Simulation summary

When the (101) surface plane of NiRhP in P4/nmm, no. 129 (spin polarisation off) is calculated with r²SCAN+rVV10, the work function φ is 4.81 eV.
When the (110) surface plane of BaCuN in Cmcm, no. 63 is calculated with r²SCAN+rVV10, the work function φ is 1.55 eV.